DFT results

According to r2SCAN+rVV10, GeSb₂Te₄ [No. 160] has a mean Bader basin volume (Ge) of 21.5 Å³, a mean Bader basin volume (Sb) of 25.5 Å³ and a mean Bader basin volume (Te) of 36.9 Å³.
According to DFT-r2SCAN, FeGe₂ [No. 225] has a log moment slope with log volume of 1.97 and a hydrostatic bulk modulus of 71.6 GPa.
According to r2SCAN+U, Mg₂CrTa₂O₈ [No. 2] has a mean electron mass of 7.60 m_e.
According to DFT-r2SCAN, Sc₃InC₂ [No. 194] has a field gradient Vzz (In) of -11.7 ×10²¹ V/m², a field gradient's asymmetry (In) of 0.02, a quadrupole coupling size (In) of 219 MHz, a highest NQR line (In) of 36.4 MHz, a field gradient Vzz (C) of 0.81 ×10²¹ V/m² and a field gradient's asymmetry (C) of 0.10.
According to DFT-r2SCAN, Y3PdAl3Sn2 [P-62m] has an energy of formation of -0.78 eV/atom.
At the r2SCAN+U level, ZnNi₂IrO₆ [No. 146] shows a bulk over shear modulus of 2.75, a longitudinal sound speed of 5.75 km/s, a transverse sound speed of 2.85 km/s, a mean sound speed of 3.20 km/s, a Debye temperature of 438 K and a minimum lattice thermal conductivity of 1.4 W/(m K).
At the DFT-r2SCAN level, NbNiRhZn [No. 119] shows an interband ε2 (3 eV) of 23 and an interband ε2 (5 eV) of 8.4.
According to DFT-r2SCAN, Ti3Ni4Ga [P4/mmm] has a unscreened plasma energy of free electrons of 4.06 eV, a least unscreened plasma energy over polarisations of 3.77 eV, a lowest plasmon of 15.11 eV, a sunlight absorbed by an opaque piece of 46 %, a daylight through a 10 nm film of 24 % and a width of hyperbolic range of 0.00 eV.
At the r2SCAN+rVV10 level, La6SiSb2S3 [C2/m] shows a mean interband ε2 from 800 to 2500 nm of 4.7.
According to r2SCAN+rVV10, C₄H₄N₆O₄ [No. 14] has a mean Bader basin volume (C) of 6.4 Å³, a mean Bader basin volume (H) of 2.6 Å³, a mean Bader basin volume (O) of 15.4 Å³ and a mean Bader basin volume (N) of 12.3 Å³.
At the DFT-r2SCAN level, NaCu₄S₄ [No. 164] shows an electrons per atom (filled shells, Cu 3d) of 9.7, a band centre from the Fermi level (filled shells, Cu 3d) of -2.47 eV, an electrons per atom (filled shells, S 3p) of 4.8 and a band centre from the Fermi level (filled shells, S 3p) of -4.40 eV.
According to DFT-r2SCAN, Sc4Pt2Zn3 [P-3m1] has a states at the Fermi level of 0.63 per eV per atom.